Computed values

low-density non-crystalline InGaZnO4 (mass density 5.24 g/cm³), O atom (bonded to 2 In and 1 Ga; 2.86 Å from the defect) at interstitial H (charge -1; as a hydroxyl; nearest metals In at 2.6 Å, In at 2.6 Å, Ga at 2.7 Å, Ga at 2.8 Å and In at 2.8 Å)
functional: DFT (r2SCAN)
remark: such values missed their lab check; a learned potential made the glass; metals trap two of the electrons, and in HSE06 such forms are almost never as stable as charge +1
¹⁷O quadrupole coupling C_Q (eQV_zz/h): 4.00 MHz
η (EFG): 0.43